When hexagonal PdFe (#187) is calculated with EAM (force field), the volume is 13 Å³ per atom.
When tetragonal TiNbRu$_{4}$Al$_{2}$ (#123) (+2% biaxial strain in the (001) plane) is calculated with DFT (PBEsol), the volume is 14 Å³ per atom.
When TiMoS3Se (P3m1) (+1.5% biaxial strain in the (0001) plane) is calculated with rev-vdW-DF2, the volume is 19 Å³ per atom.
We ran SevenNet-0+D3(BJ) (machine-learned potential) on rhombohedral SrAl$_{2}$ZrO$_{6}$ (#155) and found that its volume is 10 Å³ per atom.